vdW-DF3-opt2 gives Ge2TeSe in P4/mmm a calculated band gap of 0.00 eV.
r2SCAN+rVV10 gives cubic RaHfO3 in Pm-3m, cubic a calculated widest gap near the Fermi level of 4.179 eV and a calculated gap between filled and empty levels of 4.179 eV.
LDA gives Mo2S3Te in P2/m a hole mass (harmonic mean over directions) of 1.023 m_e.
r2SCAN predicts that the rhombohedral BaPdInGa(11-20) surface in R3m, rhombohedral (4.5 Å slab) has a surface energy of 0.70 J/m2.
HSE06+D3(BJ) gives a 2D sheet of monoclinic HfZrTi2Se8 in C2/m, monoclinic (1L) a calculated band gap of 0.59 eV.
SevenNet-l3i5 (machine-learned potential) predicts that triclinic Ag3Au2In in P1, triclinic has a shear modulus (Hill average) of 12.26 GPa, a Young's modulus (Hill average) of 35.27 GPa, a highest zone-centre vibration of the computed cell of 135.1 cm⁻¹, an energy of mixing from Ag5In and Au5In in the R32 structure of -39.83 meV/atom, a Poisson's ratio (Hill average) of 0.438 and a longitudinal speed of sound in a polycrystal of 3.009 km/s.
HSE06 predicts that the tetragonal Pt7SnSb2(100) surface in I4/mmm, tetragonal (7.9 Å slab) has a work function of 4.64 eV.
optPBE-vdW gives the tetragonal WRh4Pt4(001) surface in I4/mmm, tetragonal (7.8 Å slab) a work function of 5.35 eV.
PET-MAD-S 1.6 (machine-learned potential) gives Te-site Sb (Sb_Te) in stannite Cu2ZnSiTe4 (substitution level 1/16) a substitution energy of 0.85 eV.
HISS predicts that Ge-site Pb (Pb_Ge) in monoclinic LaPtGeSi in P21/m, monoclinic (substitution level 1/8) has a density of states within about 0.4 eV of the Fermi level of 0.282 states/eV per atom.
HSE06 predicts that monoclinic Sn2Ge3Se4Te in Cm, monoclinic has a calculated widest gap near the Fermi level of 0.270 eV and a calculated gap between filled and empty levels of 0.270 eV.
PBEsol predicts that Ru-site Co (Co_Ru) in cubic ZrRuIrAl in F-43m, cubic (substitution level 1/8) has a calculated gap between filled and empty levels of 0.000 eV.
rev-vdW-DF2 predicts that a neutral C interstitial defect (C_i) in rhombohedral Sc2AuAl3 in R-3m, rhombohedral (24-atom supercell) has a density of states within about 0.4 eV of the Fermi level of 0.594 states/eV per atom.
r2SCAN gives Sn-site Sb (Sb_Sn) in cubic Pd7Sn in Fm-3m, cubic (substitution level 1/4) a substitution energy of 0.22 eV.
r2SCAN gives the (10-10) surface of HfZr2Ru3 in P-3m1 (3.9 Å film) a mean distance to the nearest neighbour of 2.542 Å, a distance between the film's outermost nuclei of 2.607 Å and a shortest distance between two atoms of 2.441 Å.
PBEsol predicts that the (001) surface of alpha-Sr2CrO4 in I4/mmm (6.3 Å film) has a work function of 2.56 eV.
HSE06 gives tetragonal ordered Hf0.5Ti1.5P in I4mm, tetragonal a calculated band gap of 0.00 eV.
r2SCAN+SOC predicts that the orthorhombic Zr2Sn(100) surface in Pnma, orthorhombic (8.9 Å slab) has a work function of 3.62 eV.
PBEsol predicts that Na substituting for Ca (site 2 of 2) in Ca2ScAgTe4 in P2/m (1 in 8) has a calculated gap between filled and empty levels of 0.000 eV.
PBEsol predicts that Ni substituting for Al in TiMo2Al in F-43m (1 in 16) (remark: doubtful) has a substitution energy of -0.24 eV.
r2SCAN gives a neutral O interstitial in TaNi6Ga in P-6m2 (24-atom cell) a density of states within about 0.4 eV of the Fermi level of 0.549 states/eV per atom.
LDA predicts that hexagonal lanthanum scandium oxide (LaScO3) in P-6m2, hexagonal has a hole mass (harmonic mean over directions) of 1.490 m_e.
PET-MAD-S 1.6 (machine-learned potential) gives the hexagonal Sc3IrGa5(10-10) surface in P-62m, hexagonal (5.7 Å slab) a surface energy of 1.62 J/m2.
MS-B86bl gives a neutral vacancy on the S sublattice (V_S) (site 1 of 4) in orthorhombic TaNb2WS8 in Imm2, orthorhombic (24-atom cell, μ_i = μ_i(pure element)) (remark: doubtful: it includes the strain energy of another functional's geometry) a formation energy of 2.94 eV.
PBEsol predicts that trigonal Ca2Ni3CuSi2 in P3m1, trigonal has a volume of 16.7 Å³/atom.
PBEsol gives a neutral vacancy on the As sublattice (V_As) (site 1 of 2) in tetragonal In8N3As5 in I-4m2, tetragonal (32-atom cell, μ_i = μ_i(pure element)) a formation energy of 1.09 eV.
r2SCAN predicts that the orthorhombic Ti3Ir2NiInAl2(010) surface in Amm2, orthorhombic (12.5 Å slab) has a work function of 4.33 eV.
PBEsol gives Ni-site Cu (Cu_Ni) in ilmenite-type nickel titanium trioxide (12.5% Cu-doped) (remark: not the ground state; doubtful: the cell isn't fully relaxed) a net spin moment of the cell of 13 μB and a largest spin moment on one atom of 1.504 μB.
DD-PBE0 gives trigonal HfSn2S6 in P-3m1, trigonal a calculated widest gap near the Fermi level of 1.922 eV and a calculated gap between filled and empty levels of 1.922 eV.
r2SCAN gives Zr-site Ta (Ta_Zr) in tetragonal Hf4ZrCu in P4/mmm, tetragonal (substitution level 1/4) a lattice constant a of 3.142 Å, a lattice constant c of 12.34 Å, a mean distance from the doped site to its 12 nearest neighbours of 3.161 Å and a change in volume per atom of -1.192 %.
PET-MAD-S 1.6 (machine-learned potential) predicts that trigonal Rh2Pt7 in P-31m, trigonal has a lowest optical phonon at the zone centre (negative if imaginary) of 70.09 cm⁻¹.
r2SCAN predicts that the (110) surface of Si2C in I41/amd (4.6 Å film) has a mean distance to the nearest neighbour of 1.817 Å, a distance between the film's outermost nuclei of 3.333 Å and a shortest distance between two atoms of 1.745 Å.